Simulation summary

When Cd_Ga-Fe_Ga in GaN (charge -1, spin 5/2, about Cs symmetry, nucleus: Ga with 4 N at 1.90 to 1.96 Å, 3.2 Å from the atom with the most spin, mean of 2 alike) is calculated with PBEsol on HSE06 geometries (remark: the isotropic part lacks core polarization), the isotropic hyperfine parameter a(⁶⁹Ga) is 13.7 MHz and the ⁶⁹Ga anisotropic hyperfine parameter b (A∥ = a + 2b) is 1.77 MHz.